Calculated properties

With hybrid DFT (HSE06), we obtain for KGaOS in Cmcm, orthorhombic a computed minimum direct band gap of 3.86 eV.
Calculations on Sr7Ta2O12 in R32 with DFT (r2SCAN) yield a computed energy band gap of 4.4 eV.
With r2SCAN+U, we obtain for Fe2CrO4 (chromium ferrite) in Imma, orthorhombic a computed minimum direct band gap of 1.72 eV.
Calculations on Al4C3 (aluminium carbide) in R-3c, rhombohedral with DFT (r2SCAN) yield a shear modulus of elasticity of 92 GPa and a Young's modulus (Y) of 226 GPa.
With DFT (r2SCAN), we obtain for Ca2MgMoO6 in R3, rhombohedral a D_calc of 4.24 g cm⁻³, a ΔE vs. competing phases of 23 meV/atom and a cohesive energy (E_coh) of 5.72 eV atom⁻¹.
With derived from HSE06, and from the study of self-trapping (r2SCAN, with the carrier's self-interaction removed), with any spin-orbit correction, we obtain for RbCuSc2Zr2F16 in P-1, triclinic a computed separation of the self-trapped hole level from the CBM (any SOC correction included in the gap) of 1.63 eV.
Calculations on U5Ge3 in I4/mcm with DFT (r2SCAN) yield a ΔE_f of -0.3 eV atom⁻¹. In experiments on U5Ge3 (P63/mcm), the formation enthalpy is -56.2 kcal/mol (298 K).
Calculations on Ti7CuC6N2 in Fm-3m, cubic with DFT (r2SCAN) yield a computed energy band gap of 0.0 eV.
Calculations on Na3Ga3SiSe8 in P4/nbm, tetragonal with DFT (r2SCAN) yield a shear modulus of elasticity of 11 GPa and a Young's modulus (Y) of 29 GPa.
Calculations on ScPtAl in Pnma, orthorhombic with DFT (r2SCAN) yield an average energy of a set of vacancies of 1.94 eV.
With evGW0, we obtain for Mg2SeS in I-42d a computed energy band gap of 5.2 eV.
Calculations on Zr3PS4 in C2/m, monoclinic with DFT (r2SCAN) yield a V/N of 23 Å³ per atom.
With DFT (r2SCAN), we obtain for ScTaGe in Pnma, orthorhombic a V/N of 19 Å³ per atom.
Calculations on Ca2PtGa3 in Cm, monoclinic with DFT (r2SCAN) yield a ΔE_f of -0.8 eV atom⁻¹.
Calculations on Cs3Ta2As4O12Cl in R-3 with DFT (r2SCAN) yield a computed energy band gap of 3.6 eV.
With DFT (r2SCAN), we obtain for LaRh2Si2 in I4/mmm a ΔE_f of -1.1 eV atom⁻¹.